compound	space group	system	functional	remark	result
c-diindium trioxide	-	P(i)	DD-RSH-CAM	this charge state isn't settled	distance from the P atom to its nearest neighbour, O (charge +5) 1.52 Å; distance from the P atom to its nearest neighbour, O (charge +4) 1.52 Å; distance from the P atom to its nearest neighbour, O (charge +3) 1.58 Å
an O vacancy holding one H in amorphous In-Ga oxide (In:Ga = 2:1)	-	charge +1, with H bonded to Ga at 1.77 Å, Ga at 1.79 Å, and 2.60 Å from the nearest O	r²SCAN	a learned potential made the glass; this method's wavenumbers just missed their lab check	highest harmonic wavenumber of H 1398 cm-1; Bader charge of H -0.48 e
Ni–Lu pair (neutral atoms, isolated)	-	unrestricted formalism, lowest electronic state obtained	scalar-relativistic LDA	unlike r2SCAN's	net number of unpaired spins (0.4 Å apart) 3; net number of unpaired spins (0.8 Å apart) 1
Si(110)–SiO2 interface	-	interstitial H (charge +1; 7.6 Å into the Si from the interface; nearest its centre are H at 0.0 Å, Si at 1.6 Å and Si at 1.6 Å) in a stack	PBEsol on HSE06 geometries	atoms' shifts narrowly missed their lab check; one small model of the interface	initial-state Si 2p binding-energy shift caused by the defect (mean over 3 atoms 4.0 Å from the defect's centre) 0.29 eV; initial-state Si 2p binding-energy shift caused by the defect (one atom 4.1 Å from the defect's centre) 0.29 eV
Si2H6 adsorbed on bare amorphous InGaZnO4	-	coverage 0.86 per nm², intact	r2SCAN+rVV10	one small patch, and a learned potential made the glass; at best metastable, as a reacted form is lower in r2SCAN+rVV10	deformation energy of the surface 0.05 eV; deformation energy of the adsorbate 0.08 eV; interaction energy of the deformed adsorbate and surface -1.08 eV; nonlocal dispersion term of the adsorption energy -0.36 eV
methylated amorphous SiO2 with 2.8 × 10¹⁴ Si-CH3/cm² and 1.4 × 10¹⁴ OH/cm² (SiOCH model)	-	isopropanol adsorbed, surface cell area 1.45 nm²	transition-state theory on optB88-vdW//r2SCAN+rVV10	not checked against measurements; one patch of a glass that a learned potential made; the slab may have a lower form	Arrhenius activation energy of molecular desorption (250 °C) 0.85 eV; log10 of the rate constant of molecular desorption in s⁻¹ (150 °C) 6.9; log10 of the rate constant of molecular desorption in s⁻¹ (250 °C) 8.8; log10 of the rate constant of molecular desorption in s⁻¹ (350 °C) 10.1; log10 of the rate constant of molecular desorption in s⁻¹ (450 °C) 11.1
amorphous Si3N4 film surface with NH2 and NH site densities of 4.3 and 4.3 nm⁻², respectively	-	MoCl5 adsorbed on a full inhibitor layer of 1,2-ethanedithiol (bound by ethanedithiol + NH2* → C2H5S2* + NH3; 3.4 per nm²), A = 1.16 nm², P = 10 Pa	transition-state theory on rev-vdW-DF2//r2SCAN+rVV10	not checked against measurements; one patch of a glass that a learned potential made; the reference layer relaxed to a lower form; the slab has a lower form; with estimated vibrations	log10 of the equilibrium fractional coverage by the intact molecule, ignoring reactions (400 °C) -6.5
gas-phase dissociative ionization e⁻ + MoCpH(CO)3 → MoCpH(CO)2⁺ + CO + 2 e⁻	-	-	r2SCAN-D4//ωB97X-D3(BJ)	not checked against measurements	thermochemical threshold energy at 0 K 9.69 eV
gas-phase dissociative electron attachment e⁻ + MoCl5(NHMe2) → MoCl4(NHMe2)⁻ + Cl	-	-	PBE0-D3(BJ)//ωB97X-D3(BJ)	not checked against measurements	thermochemical threshold energy at 0 K -0.83 eV
gaseous ReF2⁺	-	quintet, cation of: rhenium difluoride	r2SCAN-D4//ωB97X-D3(BJ)	-	electronic energy of the triplet relative to the quintet 0.65 eV
wurtzite AlN with Zr on 6.25% of the cation sites and compensating vacancies on 2.08% of the cation sites	-	stress-free, one quasi-random Al44Zr3N48 cell	r²SCAN	the same calculation in r2SCAN+rVV10 missed its lab check	electromechanical coupling kt² 11.4 %
amorphous oxide with a metal composition of In:Ga:Zn = 2:3:1	-	Zn atom (bonded to 5 O; to 4 O without the defect; 1.64 Å from the defect) at an O vacancy (charge +2; the missing O was bonded to 2 Ga and 1 Zn; nearest metals Zn at 1.6 Å, Ga at 2.4 Å, Ga at 2.7 Å, Zn at 3.5 Å and Ga at 3.5 Å)	r²SCAN	such values missed their lab check; a learned potential made the glass; the sign means little, as η is near 1	quadrupole coupling C_Q of ⁶⁷Zn -21.6 MHz; field-gradient asymmetry η 0.95
tetragonal (P42/nmc) Hf0.5Zr0.5O2 with La on 12.5% of the cation sites, Ge on 6.25% of the cation sites and compensating vacancies on 3.12% of the O sites	-	stress-free, one quasi-random Hf13Zr13La4Ge2O62 cell	HSE06 on r2SCAN+rVV10 geometries	the same calculation in r2SCAN+rVV10 missed its lab check; the tetragonal cell is distorted, and is tetragonal only on average	energy relative to the polar Pca21 phase -24.7 meV per formula unit
amorphous Ga-Zn-O with Ga:Zn = 1:2	-	interstitial H (charge 0; with a neutral H atom or a hole on O)	HSE06 on r2SCAN geometries	not checked against measurements; a learned potential made the glass; such forms are almost never the stable ones; some sites aren't minima in HSE06; some sites ionize in HSE06	standard deviation of the whole ESR pattern from In, Ga and H hyperfine splittings (mean over 8 sites) 14.5 mT; standard deviation of the whole ESR pattern from In, Ga and H hyperfine splittings (lowest of 8 sites) 7.7 mT; standard deviation of the whole ESR pattern from In, Ga and H hyperfine splittings (highest of 8 sites) 18.8 mT; scatter (1σ) of the standard deviation of the whole ESR pattern from In, Ga and H hyperfine splittings (over 8 sites) 3.7 mT
RuO4 adsorbed on freestanding graphene	-	molecularly adsorbed at 0.77 per nm²	r2SCAN+rVV10	-	net Bader charge on the adsorbate -0.26 e; work function change on adsorption 1.21 eV
TiRuGe (titanium ruthenium germanide)	Ima2, no. 46	r2SCAN cell and atomic positions, with b > a > c	HSE06	-	ballistic conductance per area (across the (001) plane) 0.119 ×10¹⁵ S/m²; ballistic conductance per area (across the (100) plane) 0.212 ×10¹⁵ S/m²; ballistic conductance per area (across the (010) plane) 0.0828 ×10¹⁵ S/m²; ballistic conductance per area (across the (110) plane) 0.196 ×10¹⁵ S/m²; ballistic conductance per area (across the (101) plane) 0.174 ×10¹⁵ S/m²; ballistic conductance per area (across the (011) plane) 0.116 ×10¹⁵ S/m²